DFT-PBEsol predicts that RbVBr3 [P6_3/mmc, hexagonal] has an enthalpy of formation of -1.33 eV atom⁻¹.
DFT-r2SCAN gives IrSbP [P2_1/c, monoclinic] an enthalpy of formation of -0.65 eV atom⁻¹.
DFT-PBEsol gives Tl2MnCl2Br4 [I4/mmm, tetragonal] an enthalpy of formation of -0.91 eV atom⁻¹.
DFT-r2SCAN predicts that Ca2Pt2SiGe5 [Amm2, orthorhombic] has an enthalpy of formation of -0.61 eV atom⁻¹.
PET-OMat-S (machine-learned potential) predicts that SrLaNSe [Pca2_1, orthorhombic] has an enthalpy of formation of -1.62 eV atom⁻¹.
WC gives Fe13Co2Pt [P4/mmm, tetragonal] (remark: doubtful: it includes the strain energy of another functional's geometry) an enthalpy of formation of -0.03 eV atom⁻¹.
DFT-r2SCAN gives SrPbSe2 [P4/mmm, tetragonal] an enthalpy of formation of -1.54 eV atom⁻¹.
SG4 predicts that HfSn4S9Se [Cm, monoclinic] (remark: doubtful: it includes the strain energy of another functional's geometry) has an enthalpy of formation of -0.61 eV atom⁻¹.